Simulation summary

| compound | system | theory | remark | ionization energy shift with respect to the bare film (referenced to the bulk band edge, average of both faces) [eV] |
|---|---|---|---|---|
| freestanding (011)-oriented monoclinic Hf₀.₅Zr₀.₅O₂ (P21/c) thin film with a thickness of 8 cation layers | alternating Hf/Zr layers, coverage of 3 NH₃ per 38 Å² surface cell on each side | one-shot HSE06 on r²SCAN+rVV10 orbitals and geometries | not checked against measurements; sensitive to the arrangement of H | -1.89 |
| a free-standing (011) film of 8 cation layers cut from polar orthorhombic (Pca21) ZrO2 | polar axis c, with 3 × (O replaced by 2 F) on each face per 38 Å² cell | one-shot HSE06 on r²SCAN+rVV10 orbitals and geometries | not checked against measurements; the bare film is only metastable | 2.97 |